First-principles data

LDA predicts that 2H-WSe2 in P63/mmc (+2.4% biaxial strain in the (0001) plane, other dimensions held) has a strain energy E_s of 15.71 meV atom⁻¹ and a mean biaxial stress (tension positive) of 5.504 GPa.
PET-MAD-S 1.6 (machine-learned potential) predicts that cubic LaAlO3 in Pm-3m (+2% biaxial strain in the (001) plane, other dimensions held) has a strain energy E_s of 11.76 meV atom⁻¹ and a mean biaxial stress (tension positive) of 8.295 GPa.
MACE-MPA-0+D3(BJ) (machine-learned potential) predicts that tetragonal LiOH (lithium hydroxide) in P4/nmm, No. 129 (-1.5% uniaxial strain along [100]) has a strain energy E_s of 0.289 meV atom⁻¹ and a uniaxial stress (+ tensile, − compressive) of -0.705 GPa.
SevenNet-l3i5+D3(BJ) (machine-learned potential) predicts that trigonal MgZn5O6 in P31m, No. 157 (-1.5% biaxial strain in the (0001) plane) has a strain energy E_s of 3.479 meV atom⁻¹ and a mean biaxial stress (tension positive) of -3.105 GPa.